Computed values

cerussite (PbCO3) in Pnma
functional: DFT (r2SCAN)
highest infrared-active longitudinal optical mode frequency: 1508 cm⁻¹